DFT results

We ran DFT (r2SCAN) on P on N's site in beta-Si3N4 (P63/m) (on the 6h site with 3 Si neighbours at a mean 1.74 Å) and found that its shortest P–Si bond length, q = -2 is 2.11 Å and its P dopant offset from the lattice site at q = -2 is 0.76 Å.
When Co interstitial in a-Al2O3 (Fermi level at the middle of the band gap) is calculated with DD-PBE0 on r2SCAN geometries (remark: not checked against measurements; a learned potential made the glass), the ground-state charge state is 2 e.
When an O atom (bonded to 2 In and 1 Ga; 3.35 Å from the defect) at an O vacancy (charge 0; the missing O was bonded to 1 In and 3 Zn; nearest metals In at 1.7 Å, Zn at 2.0 Å, Zn at 2.3 Å, Zn at 2.5 Å and Zn at 3.4 Å) in amorphous In-Ga-Zn oxide (In:Ga:Zn = 3:1:2) is calculated with DFT (r2SCAN) (remark: such values missed their lab check; a learned potential made the glass; it may ionize in a larger cell), the electric quadrupole coupling constant C_Q of the O-17 nucleus is 5.01 MHz and the EFG asymmetry parameter η is 0.33.
We ran r2SCAN-D4//ωB97X-D3(BJ) on the gas-phase dissociative ionization e⁻ + Mo(NtBu)H2 → MoH2 + NtBu⁺ (rearranged) + 2 e⁻ (remark: not checked against measurements) and found that its thermochemical threshold E_th(0 K) is 10.21 eV.
We ran hybrid DFT (HSE06) on Ge on Se's site in 2H-MoSe2 (P63/mmc) and found that its shortest Ge–Mo bond length, q = 0 is 2.45 Å, its Ge dopant offset from the lattice site at q = 0 is 0.16 Å, its shortest Ge–Mo bond length, q = -1 is 2.52 Å and its Ge dopant offset from the lattice site at q = -1 is 0.02 Å.
We ran r2SCAN+rVV10 on the reaction O-H* + SiMe2(NMe2)2 → O-SiMe2(NMe2)* + HNMe2 (SiMe2(NMe2)2 = bis(dimethylamino)dimethylsilane) on model Ru native oxide: disordered RuO2 overlayer on Ru(0001), 3.8 OH per nm² (1.57 nm² supercell) (remark: one patch of a glass that a learned potential made) and found that its Si-O distance of the bond formed in the reaction, in the product geometry is 1.68 Å.
When the reaction GeH4(g) → GeH3* + H* (dissociative adsorption) at the two atoms of one dimer (bare Ge and bare Ge) on clean Ge(001)-(2×1) under +1.5% biaxial strain (2.64 nm² surface cell) is calculated with HSE06-D3(BJ)//r2SCAN+rVV10 (remark: not checked against measurements), the adsorption energy of the reactant before it reacts (negative values mean binding) is -0.50 eV and the energy of reaction, from isolated reactants to product is -1.74 eV.
We ran DD-PBE0 on the O-site N dopant in a-InGaZnO4 (3 K/ps quench) (at an O site with original bond lengths of 1.84 and 1.86 Å (Ga–O) and 2.20 Å (In–O)) (remark: a learned potential made the glass; not checked against measurements, and a related check on crystals missed; a single hole may be bound too weakly; one site in one model; includes a lasting rearrangement of the glass) and found that its donor level (+/0) below E_c is 1.71 eV and its donor level (+/0) above E_v is 1.97 eV.
We ran ωB97M-V//r2SCAN+rVV10 on the reaction Ga* + 3 F* + 3 HCl(g) → Ga vacancy + GaCl3(g) + 3 HF(g) at a top Ga atom (originally bonded to 5 F) on amorphous GaF3 model (1.39 nm² surface cell) (remark: r2SCAN+rVV10 missed its lab check on which materials etch; one site of one small amorphous model) and found that its overall reaction energy per atom removed is 1.80 eV.
We ran PBE0-D3(BJ)//ωB97X-D3(BJ) on the gas-phase ion-pair formation e⁻ + HfF2Cl2 → HfF2Cl⁺ + Cl⁻ + e⁻ (remark: not checked against measurements) and found that its thermochemical threshold E_th(0 K) is 9.65 eV.
When the N-N pair (NO–NO) in bixbyite In2O3 (Ia-3) (charge +1, spin 1/2, about C2 symmetry, nucleus: In with 4 O at 2.12 to 2.16 Å and 2 N at 2.22 Å, 2.22 Å from the atom with the most spin) is calculated with r2SCAN on HSE06 geometries (remark: the isotropic part lacks core polarization), the A_iso(¹¹⁵In) is -419 MHz and the axial hyperfine parameter b for indium-115 (with A∥ = a + 2b) is 23.3 MHz.
When cubic GaAs is calculated with DFT (PBEsol), the d(Ga–As) for the 4 closest As atoms is 2.46 Å and the Ga–As bond-stretching force constant (4 nearest As neighbours) is 5.9 eV/Å².